With r2SCAN+D4, we obtain for a NaBeP(101) slab (space group P4/nmm) (13.0 Å thick) an electron affinity of 3.5 eV.
With rev-vdW-DF2, we obtain for InSbS (space group Cm) a hole mass (harmonic mean over directions) of 0.411 m_e.
With PBEsol, we obtain for a carbon-for-nitrogen substitution (C_N) in Hf4ZnN2S (space group P-6m2) (on 1 of 8 sublattice sites) a substitution energy of 1.2 eV.
Calculations on a tin-for-indium substitution (Sn_In) (site 1 of 4) in In8P7As (space group Pmmm) (on 1 of 16 sublattice sites) with PBEsol yield a density of states within about 0.4 eV of the Fermi level of 0.472 states/eV per atom.
Calculations on the (11-20) surface of Co2Cu3Al2 (space group R3m) (6.5 Å film) with r2SCAN+rVV10 (remark: doubtful: it includes the strain energy of another functional's geometry) yield a surface energy of 1.7 J/m².
Calculations on Pt substituting for Ag (next to 8 Ca) in Ca6IrAg5 (space group C2/m) (1 in 15) with HSE06 yield a substitution energy of -1.4 eV.
With r²SCAN, we obtain for a Ta5Rh(110) slab (space group P4/mmm) (9.2 Å thick) a surface energy of 2.6 J/m².
With r²SCAN, we obtain for the (110) surface of RhNi3Si2 (space group Pmc21) (9.6 Å film) a surface energy of 2.6 J/m².
With r²SCAN, we obtain for Zn4SSeTe2 (space group P-4m2) a volume of 25 Å³ per atom.
Calculations on an In4N3As(11-20) slab (space group P3m1) (5.5 Å thick) with HISS yield a calculated smallest direct gap of 1.365 eV.
Calculations on the (010) surface of Sc5BiTe4 (space group Immm) (5.8 Å film) with LDA (remark: doubtful: it includes the strain energy of another functional's geometry) yield a surface energy of 0.5 J/m².
With HSE06, we obtain for a neutral vacancy on the carbon sublattice (V_C) in Si4C (space group C2/m) (simulation box of 30 atoms) a density of states within about 0.4 eV of the Fermi level of 0.108 states/eV per atom.
With HSE06, we obtain for a (010)-oriented film of IrAsTe (with a thickness of about 12 Å) an ionization potential of 5.4 eV.
With LDA, we obtain for an antimony-for-magnesium substitution (Sb_Mg) in calcium titanate-type MgAl2O4 (on 1 of 10 sublattice sites) (remark: doubtful: it includes the strain energy of another functional's geometry) a substitution energy of 8.9 eV.
Calculations on a RbRuF6(11-20) slab (space group R-3m) (11.7 Å thick) with SOGGA yield a largest spin moment on one atom of 2.068 μB.
With r²SCAN, we obtain for Cu substituting for Ag in AgGaSeTe (space group I212121) (12.5% Cu) a calculated widest gap near the Fermi level of 0.713 eV and a calculated gap between filled and empty levels of 0.713 eV.
With rVV10, we obtain for a two-dimensional crystal of CaBiBS4 (space group C2/m) (1-layer-thick film) a mean electron effective mass of 0.39 electron masses.
With r²SCAN, we obtain for Ba substituting for Sr (next to 4 Ag and 3 Ga) in Sr2AgGa (space group Amm2) (1 in 12) a density of states within about 0.4 eV of the Fermi level of 0.760 states/eV per atom.
With PBEsol, we obtain for a neutral vacancy on the nickel sublattice (V_Ni) (site 3 of 3) in Ni5Zn4In (space group P4/mmm) (40-atom cell, μi = μi(pure element)) a formation energy of 0.5 eV.
With PBEsol, we obtain for BeZn3S4 (space group P-43m) a hole mass (harmonic mean over directions) of 0.453 m_e, a shear modulus (Hill average) of 40.47 GPa, a Young's modulus (Hill average) of 104.5 GPa, an elastic constant C11 of 118.0 GPa, an elastic constant C12 of 65.82 GPa and an elastic constant C44 of 54.34 GPa.
Calculations on the (11-20) surface of B4PAs2Sb (space group R3m) (6.8 Å film) with HSE06 (remark: doubtful: it includes the strain energy of another functional's geometry) yield a surface energy of 1.4 J/m².
With r2SCAN+D3(BJ), we obtain for a neutral vacancy on the cadmium sublattice (V_Cd) (site 3 of 4) in Mg2Cd4SeTe5 (space group Pmm2) (simulation box of 24 atoms) (remark: doubtful: the moment doesn't fit the electron count, so bands are partly filled on this k-mesh) a net spin moment of the cell of 1.216 μB and a largest spin moment on one atom of 0.276 μB.
With r2SCAN+rVV10+SOC, we obtain for a silver-for-copper substitution (Ag_Cu) (site 1 of 2) in NiCu6Zn (space group P4/mmm) (on 1 of 24 sublattice sites) a density of states within about 0.4 eV of the Fermi level of 0.352 states/eV per atom.
Calculations on AlSe (space group R-3m) with rVV10 (remark: doubtful: it relaxed to a cell whose proportions differ from the given one's by over 8%) yield a volume of 26 Å³ per atom.